Computed values

alpha-Al2O3 in R-3c, Ca on Al's site next to La on Al's site, in its lowest form at each charge by HSE06 hybrid DFT (remark: the supercell may bias an open shell's anisotropy; not checked against measurements) => slope of the formation energy with tensile biaxial strain in the (001) plane (charge 0) -930 meV/%, slope of the formation energy with tensile strain under uniaxial stress along [100] (charge 0, minimum over orientations) -376 meV/%, slope of the formation energy with tensile strain under uniaxial stress along [100] (charge 0, maximum over orientations) -296 meV/%
baddeleyite (zirconium dioxide), Si-Si pair (Si_Zr–Si_Zr), most favourable atomic arrangement for each defect charge by r2SCAN meta-GGA (remark: the supercell may bias an open shell's anisotropy; not checked against measurements) => slope of the formation energy with tensile biaxial strain in the (001) plane (charge +1, Fermi level at the valence band top) 335 meV/%, slope of the formation energy with tensile strain under uniaxial stress along [100] (charge +1, Fermi level at the valence band top) 127 meV/%
α-quartz silica in P3₂21, No. 154, S-Na pair (S_O–Naᵢ), most favourable atomic arrangement for each defect charge by DD-r²SCAN (remark: the supercell may bias an open shell's anisotropy; not checked against measurements) => slope of the formation energy with tensile biaxial strain in the (001) plane (charge 0) -184 meV/%, slope of the formation energy with tensile strain under uniaxial stress along [100] (charge 0, minimum over orientations) -125 meV/%, slope of the formation energy with tensile strain under uniaxial stress along [100] (charge 0, maximum over orientations) -49 meV/%